scalar-relativistic CCSD(T) gives an isolated pair of neutral Ge and Rh atoms (lowest electronic state found, spin-unrestricted) (remark: unlike r2SCAN's) a net number of unpaired spins (1 Å apart) of 1.

scalar-relativistic r2SCAN predicts that an isolated pair of neutral Nb and Hg atoms (lowest electronic state found, spin-unrestricted) (remark: spin-contaminated, so the true ground state's may differ) has a net number of unpaired spins (0.4 Å apart) of 1.

scalar-relativistic ωB97M-V predicts that an isolated pair of neutral He and Be atoms (lowest electronic state found, spin-unrestricted) (remark: unlike r2SCAN's) has a net number of unpaired spins (0.125 Å apart) of 0.00, a net number of unpaired spins (0.6 Å apart) of 0.00, a net number of unpaired spins (0.7 Å apart) of 0.00, a net number of unpaired spins (0.8 Å apart) of 0.00 and a net number of unpaired spins (0.9 Å apart) of 0.00.

scalar-relativistic CCSD(T) predicts that a neutral H atom interacting with a neutral Ga atom in vacuum (lowest electronic state found, unrestricted calculation) (remark: unlike r2SCAN's) has a net number of unpaired spins (0.6 Å apart) of 0.00.

scalar-relativistic r2SCAN predicts that a neutral Ca atom interacting with a neutral Os atom in vacuum (lowest electronic state found, unrestricted calculation) has a net number of unpaired spins (2.2 Å apart) of 2.

scalar-relativistic r2SCAN gives a neutral Cl atom interacting with a neutral Bi atom in vacuum (lowest electronic state found, unrestricted calculation) a net number of unpaired spins (0.3 Å apart) of 0.00, a net number of unpaired spins (0.35 Å apart) of 0.00, a net number of unpaired spins (0.4 Å apart) of 0.00, a net number of unpaired spins (0.45 Å apart) of 0.00, a net number of unpaired spins (0.5 Å apart) of 4 and a net number of unpaired spins (0.7 Å apart) of 2.

scalar-relativistic LDA gives a neutral Cl atom interacting with a neutral Os atom in vacuum (lowest electronic state found, unrestricted calculation) (remark: unlike r2SCAN's) a net number of unpaired spins (0.9 Å apart) of 1 and a net number of unpaired spins (1.5 Å apart) of 1.

scalar-relativistic r2SCAN gives an isolated pair of neutral Ne and W atoms (lowest electronic state found, spin-unrestricted) a net number of unpaired spins (2 Å apart) of 6, a net number of unpaired spins (2.2 Å apart) of 6, a net number of unpaired spins (2.4 Å apart) of 6, a net number of unpaired spins (2.6 Å apart) of 6, a net number of unpaired spins (2.8 Å apart) of 6 and a net number of unpaired spins (3 Å apart) of 6.

scalar-relativistic ωB97M-V predicts that an isolated pair of neutral Sr and Tl atoms (lowest electronic state found, spin-unrestricted) (remark: unlike r2SCAN's) has a net number of unpaired spins (0.6 Å apart) of 3, a net number of unpaired spins (1.5 Å apart) of 1, a net number of unpaired spins (1.6 Å apart) of 1 and a net number of unpaired spins (2.8 Å apart) of 1.

scalar-relativistic MP2 predicts that a neutral K atom interacting with a neutral Tc atom in vacuum (lowest electronic state found, unrestricted calculation) (remark: unlike r2SCAN's) has a net number of unpaired spins (1.5 Å apart) of 2, a net number of unpaired spins (1.6 Å apart) of 2 and a net number of unpaired spins (2 Å apart) of 2.

scalar-relativistic CCSD(T) gives a neutral H atom interacting with a neutral Ta atom in vacuum (lowest electronic state found, unrestricted calculation) (remark: unlike r2SCAN's) a net number of unpaired spins (0.5 Å apart) of 2, a net number of unpaired spins (0.9 Å apart) of 2, a net number of unpaired spins (1 Å apart) of 2, a net number of unpaired spins (1.1 Å apart) of 2, a net number of unpaired spins (1.2 Å apart) of 2 and a net number of unpaired spins (1.3 Å apart) of 2.

scalar-relativistic CCSD(T) predicts that an isolated pair of neutral Ga and Hf atoms (lowest electronic state found, spin-unrestricted) (remark: unlike r2SCAN's) has a net number of unpaired spins (0.9 Å apart) of 1 and a net number of unpaired spins (2.2 Å apart) of 3.

scalar-relativistic r2SCAN gives a neutral H atom interacting with a neutral Hg atom in vacuum (lowest electronic state found, unrestricted calculation) a net number of unpaired spins (0.3 Å apart) of 1, a net number of unpaired spins (0.35 Å apart) of 1, a net number of unpaired spins (0.4 Å apart) of 1, a net number of unpaired spins (0.45 Å apart) of 1, a net number of unpaired spins (0.5 Å apart) of 1 and a net number of unpaired spins (0.6 Å apart) of 1.

scalar-relativistic r2SCAN predicts that an isolated pair of neutral Se atoms (lowest electronic state found, spin-unrestricted) has a net number of unpaired spins (0.25 Å apart) of 2, a net number of unpaired spins (0.3 Å apart) of 0.00, a net number of unpaired spins (0.35 Å apart) of 0.00, a net number of unpaired spins (0.4 Å apart) of 0.00, a net number of unpaired spins (0.45 Å apart) of 0.00 and a net number of unpaired spins (0.5 Å apart) of 0.00.

scalar-relativistic LDA predicts that an isolated pair of neutral H and Ge atoms (lowest electronic state found, spin-unrestricted) (remark: unlike r2SCAN's) has a net number of unpaired spins (0.6 Å apart) of 1.

scalar-relativistic ωB97M-V predicts that a neutral Sb atom interacting with a neutral Pb atom in vacuum (lowest electronic state found, unrestricted calculation) (remark: unlike r2SCAN's) has a net number of unpaired spins (0.5 Å apart) of 1.